Calculated properties

1. gas-phase silylation Cu(iPr-amd) + Si2H6 → Cu(SiH3) + SiH3N(C(CH3)(NCH(CH3)2))(CH(CH3)2), iPr-amd: N,N'-diisopropylacetamidinate: PBE0-D3(BJ)//ωB97X-D3(BJ) (remark: not checked against measurements) ΔH_rxn at 298 K -50.0 kJ/mol
2. amorphous In-Ga-Zn oxide (In:Ga:Zn = 3:1:2), In atom (bonded to 5 O and 1 H; to 6 O without the defect; 2.20 Å from the defect) at an O vacancy holding one H (charge +1; as H on metal; the missing O was bonded to 3 In; nearest metals In at 2.0 Å, In at 2.0 Å, In at 2.2 Å, Ga at 3.5 Å and Zn at 3.7 Å): LAK on r2SCAN geometries (remark: such values missed their lab check, which had only other elements; a learned potential made the glass) nuclear quadrupole interaction constant C_Q(¹¹⁵In) -219 MHz